{"compound": "the reaction Ir(MeCp)(chd)* → Ir(chd)* + (MeCp)* on Ir(111) precovered with 5.0 O per nm²", "system": "1.61 nm² cell, chd: 1,3-cyclohexadiene", "method": "rev-vdW-DF2", "remark": "the barrier may be too high, as the path starts above the reactants' lowest state; DFT didn't follow the whole path", "Ir-C distance in the transition state (breaking bond) [Å]": 2.17, "magnitude of the transition state's imaginary frequency (rigid slab) [cm-1]": 101, "net Bader charge on the adsorbate in the transition state [e]": 0.53, "zero-point correction to the forward barrier [eV]": -0.03}
{"compound": "decomposition of adsorbed Ir(CH2CHCH2)(CO) to adsorbed Ir(CO) and adsorbed CH2CHCH2 on Al/Ir-terminated IrAl(110)", "method": "rev-vdW-DF2", "Ir-C distance in the transition state (breaking bond) [Å]": 3.19, "magnitude of the transition state's imaginary frequency (rigid slab) [cm-1]": 72, "net Bader charge on the adsorbate in the transition state [e]": -1.17, "zero-point correction to the forward barrier [eV]": -0.04}